Calculated properties

## monoclinic Bi3SbSe2Te4 (Pm), two-dimensional crystal, 2 layers
HSE06@PBE results
remark: doubtful
ionisation energy: 5.03 eV

## perovskite NaMgF3 (Pnma), (100) surface, 11.0 Å film
PBEsol results
ionisation energy: 8.10 eV

## rhombohedral La2WO6 (R-3), (11-20) surface, 9.6 Å film
PBE results
ionisation energy: 5.80 eV

## rhombohedral Cd5SSe4 (R3m), (11-20) surface, 6.5 Å film
PBE results
ionisation energy: 5.70 eV

## hexagonal diamond Si (P63/mmc), (11-20) surface, 7.6 Å film, hydrogen-capped
PW91 results
ionisation energy: 5.04 eV

## corundum-type In2O3 (R-3c), (0001) surface, 7.4 Å film
PBE results
ionisation energy: 6.59 eV
experiment: In2O3 (Ia-3): ionisation energy = 8.15 eV

## hexagonal GaS, two-dimensional crystal, 1 layer
r2SCAN+D3(BJ) results
ionisation energy: 6.52 eV
experiment: GaS (P63/mmc): ionisation energy = 6.5 eV

## GaAlS3 (C2/m), (100) surface, 15.1 Å film
RPBE results
ionisation energy: 6.08 eV

## Pt4Se3S3Te2, two-dimensional crystal
SCAN results
remark: doubtful
ionisation energy: 4.97 eV

## trigonal RbLi2H3 (P-3m1), (11-20) surface, 5.0 Å film
HSE06 results
remark: doubtful: the cells may differ in a second way, such as a distortion that only some of them made, so their differences needn't come from the stated change
ionisation energy: 4.61 eV

## wurtzite InSb (P63mc), (10-10) surface, 11.9 Å film
PBEsol results
ionisation energy: 4.55 eV
experiment: InSb (F-43m): ionisation energy = 4.77 eV (photothreshold)

## trigonal InAl2AsSb2 (P3m1), (11-20) surface, 4.4 Å film
WC results
ionisation energy: 5.22 eV

## rhombohedral Pb2TeS (R-3m), (11-20) surface, 10.9 Å film
r²SCAN results
ionisation energy: 4.58 eV

## tetragonal YScInN3 (I4mm), (110) surface, 9.4 Å film
PBE results
ionisation energy: 3.69 eV

## InGaNAs (P3m1), (11-20) surface, 5.6 Å film
LDA results
ionisation energy: 5.31 eV

## rhombohedral MgSnAs2 (R3m), (11-20) surface, 6.4 Å film
revPBE results
ionisation energy: 4.86 eV

## wurtzite GaAs, (11-20) surface, 4.0 Å film
PBEsol results
ionisation energy: 5.53 eV
experiment: GaAs (phase not stated): ionisation energy = 5.47 eV (photothreshold)

## rhombohedral SnGeSeTe (R3m), (11-20) surface, 6.3 Å film
optB88-vdW results
ionisation energy: 4.97 eV

## rhombohedral LaYGeI2 (R3m), two-dimensional crystal, 2 layers
PBE+D3(BJ) results
remark: doubtful
ionisation energy: 4.80 eV

## ferroelectric LiNbO3 (R3c), (11-20) surface, 10.3 Å film
PBEsol results
ionisation energy: 6.98 eV

## beta-TaNO, (001) surface, 7.7 Å film
PBE0@PBE results
ionisation energy: 8.03 eV

## Janus SnSSe (P3m1), two-dimensional crystal, 2 layers
LDA results
remark: doubtful
ionisation energy: 6.07 eV

## Zn2PBr, two-dimensional crystal
revPBE+D3(BJ) results
remark: doubtful
ionisation energy: 4.16 eV

## AuAlTe2 (P3m1), (11-20) surface, 4.4 Å film
r²SCAN results
ionisation energy: 5.72 eV